DFT results

- La4Ni3PtBi4 (P-43m): DFT-PBEsol bulk modulus 82 GPa
- SnAlTa (Imma): PET-OMat-S (machine-learned potential) (remark: doubtful: the cell and its end members may not have kept one structure) energy of mixing from TaSn2 and TaAl2 in the I4/mcm structure 43.34 meV/atom
- Al₂Cu₂S₃O (Pm): DFT-r2SCAN density 4.020 g/cm³, mean distance to the nearest neighbour 2.095 Å, lattice constant a 5.824 Å, lattice constant b 3.384 Å, lattice constant c 6.674 Å, β of the conventional cell 112.9 °
- In₄P₃Bi (P4̄3m): AM05 lowest optical phonon at the zone centre (negative if imaginary) 43.19 cm⁻¹